Mo replacing Si at the coincidence heterointerface of the tetragonal polymorph of WSi2, (110) face, and the Ti-terminated (111) face of TiN, A = 0.71 nm² per solute, coincidence lattice of 4:9 surface meshes, azimuthal rotation 0.2°, TiN strained by 1.2% and 0.4%
functional: DFT-r2SCAN
remark: this method missed its lab check; an idealized interface, with no sites tried inside the TiN; the conductor would break within itself first
Rice-Wang change in the work of separation per solute atom (negative if embrittling) (solute on the WSi2 fracture surface): -1.05 eV
change in the work of separation per area (solute on the WSi2 fracture surface): -0.24 J/m²

single In_N substitution 0.8 Å below the N-terminated (10-11) surface of ε-TaN, In moves off-site on relaxation
functional: rev-vdW-DF2
remark: this method missed its lab check on pure metals; reference state: metastable, as a structure with a displaced host atom lies over 1 eV lower
segregation energy (from the like site 4.8 Å deep, negative if this site is favored): -9.20 eV

α-alumina (space group R-3c, #167), Bi-for-Al substitution, charge -1, spin 1/2, about C3 symmetry, nucleus: Al with 6 O at 1.91 to 1.93 Å, 3.12 Å from the atom with the most spin
functional: DFT-HSE06
remark: the isotropic part lacks core polarization
principal ²⁷Al hyperfine value (smallest in size): -4.24 MHz
principal ²⁷Al hyperfine value (middle in size): -5.69 MHz
principal ²⁷Al hyperfine value (largest in size): -5.69 MHz

GeH(SiH3)(OH)-SiH3 + NH4⁺/F⁻ (aqueous Ge–Si cleavage, SiGe cluster model), with 3 additional explicit waters, etchant as a preformed complex at 1 M, direct adduct-free alternative to the lowest pathway located
functional: r2SCAN-D4/SMD//B3LYP-D4
remark: this method missed its lab check; ωB97M-V's barriers for Ge and SiGe are far above those from measured etch rates
Gibbs energy barrier at 25 °C (largest rise from the reactants or any minimum reached first): 134.3 kJ/mol

the reaction Pt(cyclo[C(CH2)CHCHCHCH])(CH3)3* → Pt(CH3)3* + cyclo[C(CH2)CHCHCHCH]* on Pt(111)
functional: harmonic transition-state theory on r2SCAN+rVV10//rev-vdW-DF2
remark: the same calculation in rev-vdW-DF2 missed its lab check on barriers
log10 of the backward rate constant in s⁻¹ (300 °C, per site at unit coverages): -1.5

an SnS-type monolayer of Si2SeTe (Si and Se above, Si and Te below), uniform polarization reversal at fixed lattice
functional: DFT-PBEsol
remark: not checked against measurements; the gap closes away from the polar form, so it's sensitive to the k-mesh
switching barrier: 43.98 meV per 4-atom cell

a-Hf0.5Zr0.5O2/a-SiO2 stack, O atom (bonded to 2 Hf at 2.05 to 2.21 Å and 2 Zr at 2.14 to 2.83 Å; 4.9 Å from the defect's centre; 2.8 Å into the amorphous Hf0.5Zr0.5O2 from the interface) at an O vacancy (charge +2; 5.6 Å into the amorphous Hf0.5Zr0.5O2 from the interface) in a stack
functional: HSE06 ΔSCF
remark: atoms' shifts narrowly missed their lab check; one small model of the interface; includes a wider rearrangement of the stack
core-level O 1s binding-energy shift (relative to the mean line inside the amorphous Hf0.5Zr0.5O2 without the defect): 0.10 eV

Si_In-substituted γ-InSe (R3m) at an Si fraction of 3.12% on the In site, 5.3×10²⁰ cm⁻³, bulk layered host, neutral dopants in periodic supercell geometry at the site neighboring 3 Se and 1 In (top half of the layer in z), lattice held at undoped r2SCAN+rVV10 values, site sym. 3m, w/o SOC
functional: TASK on r2SCAN+rVV10 geometries
remark: the same calculation in HSE06 missed its lab check; another form is close in energy, and other methods may prefer it; the sampled k-points may miss some valleys
optical effective mass of the electrons: 0.449 m_e
unscreened plasma energy: 1.28 eV